DFT results

r2SCAN meta-GGA predicts that NbZr2TiSi8 (Pmm2) has a V/N of 16 A^3/atom.
DFT (PBEsol) predicts that SnPdCuAu (P3m1) has a V/N of 18 A^3/atom.
MACE-MPA-0 (machine-learned potential) predicts that ordered Ti0.5Hf0.5O2 (Pmma) has a V/N of 28 A^3/atom.
DFT (PBE) gives In3P2As (Cm) (-3% biaxial strain in the (001) plane) a V/N of 27 A^3/atom.